Simulation summary

formula & space group & case & method & remark & result \\
\hline
ZnCaSi₂O₆ clinopyroxene & - & - & DFT-r2SCAN & - & elongation of the equilibrium crystal habit 1.103; particle flatness (Wulff model) 1.2; percentage of total facet area from the dominant form in the equilibrium morphology 43 %; mean surface energy of the equilibrium morphology 0.99 J m⁻²; formation energy of a 5-nanometer particle -2.782 eV per atom; Wadell sphericity of the Wulff polyhedron 0.89 \\
Al₂ZnGeN₄ & Pmn2₁ & - & DFT-r2SCAN & - & density 4.73 g/cm3; energy relative to competing phases -3 meV atom⁻¹; atomisation energy per atom 4.95 eV per atom \\
Cu₄PdDy & F-43m & (210) surface & DFT-r2SCAN & - & surface energy σ 1.70 J m⁻² \\
Bi₂BaO₄ & C2/m & neutral V_O, O-rich & DFT-r2SCAN & - & energy of formation 3.65 eV \\
CuYBaTe₃ & Cmcm & (010) surface, slab: large & the study of adsorption in HSE06+D4 (starting from r2SCAN's structures) & at this coverage & adsorption energy ΔE_H calculated with HSE06+D4 0.95 eV \\
Hf₃C₂N & P-3m1 & neutral V_N, N-rich & DFT-r2SCAN & - & energy of formation 3.56 eV \\
Rb₃Br₂Cl & P-3m1 & - & r2SCAN+rVV10 & - & bulk elastic modulus 21 GPa \\
BaNa₁₂ & I4/mmm & - & DFT-r2SCAN & - & density 1.31 g/cm3; energy relative to competing phases 11 meV atom⁻¹; atomisation energy per atom 1.15 eV per atom; density of states at the Fermi energy 0.57 per eV per atom \\
VHf₁₅O₃₂ & P1 & - & DFT-r2SCAN & - & atomic volume 11.4 Å^3/atom \\
CaNi₂O₅ & Pmmn & - & DFT-r2SCAN & - & atomic volume 12.8 Å^3/atom \\
Cs₂SeS & Imm2 & (013) surface & DFT-r2SCAN & - & surface energy σ 0.13 J m⁻² \\
InZr4Se8 & R-3m & - & DFT-r2SCAN & - & density 4.84 g/cm3; energy relative to competing phases 7 meV atom⁻¹; atomisation energy per atom 4.94 eV per atom; density of states at the Fermi energy 0.36 per eV per atom \\